At the PBE+D3(BJ) level, AuIn₃ (P6₃/mmc, no. 194) shows a calculated density of 9.347 g/cm3, a mean distance to the closest neighbouring atom of 2.933 angstrom, a cell parameter a of 7.085 angstrom, a lattice parameter c of 4.425 angstrom and a ⟨d_NN⟩ (In site, 12-fold coordination) of 3.292 angstrom. According to r²SCAN, ordered Cd₀.₅Zn₀.₅Te (P3m1, no. 156) has a calculated density of 5.642 g/cm3, a mean distance to the closest neighbouring atom of 2.710 angstrom, a cell parameter a of 4.466 angstrom, a lattice parameter c of 22.13 angstrom and a ⟨d_NN⟩ (Te site, 4-fold coordination) of 2.748 angstrom. At the GGA-PBEsol level, TlAlPAs (R3m, no. 160) shows a calculated density of 5.629 g/cm3, a mean distance to the closest neighbouring atom of 2.443 angstrom, a cell parameter a of 4.136 angstrom, a lattice parameter c of 20.15 angstrom and a ⟨d_NN⟩ (Tl site, 4-fold coordination) of 2.596 angstrom. According to GGA-PBEsol, hcp Li has a calculated density of 0.574 g/cm3 and a ⟨d_NN⟩ (Li site, 12-fold coordination) of 3.052 angstrom. Experimentally, it has a density of 0.544 g/cm³ (hcp, 78 K, X-ray diffraction). At the GGA-PBE level, Sn4HfGe3 (P3m1) shows a calculated density of 5.770 g/cm3, a mean distance to the closest neighbouring atom of 2.691 angstrom, a cell parameter a of 4.414 angstrom, a lattice parameter c of 14.86 angstrom and a ⟨d_NN⟩ (Hf site, 4-fold coordination) of 2.793 angstrom. At the GGA-PBE level, Ca₆AuIn (C2/m, no. 12) shows a calculated density of 3.350 g/cm3, a mean distance to the closest neighbouring atom of 3.161 angstrom, a cell parameter a of 12.55 angstrom, a unit cell dimension b of 5.695 angstrom, a lattice parameter c of 8.075 angstrom and a lattice parameter β (conventional cell) of 108.5 °. At the GGA-PBEsol level, Sb2Ga2P3Cl3 (Pmm2) shows a calculated density of 4.278 g/cm3, a mean distance to the closest neighbouring atom of 2.404 angstrom, a cell parameter a of 3.587 angstrom, a unit cell dimension b of 9.702 angstrom, a lattice parameter c of 6.494 angstrom and a ⟨d_NN⟩ (Ga site, 5-fold coordination) of 2.379 angstrom. At the GGA-PBE level, Al₂In₂BiAs₂Sb (Pmm2, no. 25) shows a calculated density of 5.223 g/cm3, a mean distance to the closest neighbouring atom of 2.632 angstrom, a cell parameter a of 4.433 angstrom, a unit cell dimension b of 8.744 angstrom, a lattice parameter c of 6.267 angstrom and a ⟨d_NN⟩ (Bi site, 4-fold coordination) of 2.811 angstrom. At the GGA-PBEsol level, BAl₄As₃Sb₂ (R3m, no. 160) shows a calculated density of 4.133 g/cm3, a mean distance to the closest neighbouring atom of 2.412 angstrom, a cell parameter a of 4.039 angstrom, a lattice parameter c of 50.08 angstrom and a ⟨d_NN⟩ (B site, 4-fold coordination) of 2.326 angstrom. At the GGA-PBE level, ZnO (P6₄22, no. 181) shows a calculated density of 6.081 g/cm3, a mean distance to the closest neighbouring atom of 2.035 angstrom, a cell parameter a of 3.175 angstrom, a lattice parameter c of 7.637 angstrom and a ⟨d_NN⟩ (O site, 4-fold coordination) of 2.035 angstrom. When ZnO (hexagonal, P63mc) is measured, the density is 5606 kg/m³, or 5.606 g/cm³ (293 K). At the GGA-PBEsol level, CsCuVN2 (P-4m2) shows a calculated density of 5.528 g/cm3, a mean distance to the closest neighbouring atom of 2.180 angstrom, a cell parameter a of 3.506 angstrom, a lattice parameter c of 6.731 angstrom and a ⟨d_NN⟩ (Cs site, 6-fold coordination) of 3.143 angstrom. According to r²SCAN, C15 ZrMo2 (Fd-3m) (+0.8% uniaxial strain along [110]) has a calculated density of 8.557 g/cm3, a mean distance to the closest neighbouring atom of 2.835 angstrom, a shortest center-to-vertex distance in the Zr coordination polyhedron of 3.139 angstrom, a maximum first-shell Zr–neighbour separation r_max of 3.302 angstrom and a ⟨ε_⊥⟩ of -0.278 %. Experimentally, unstrained ZrMo2 (C15 Laves, Fd-3m) has a density of 8605 kg/m³ (polycrystal, theoretical density from lattice constant, XRD).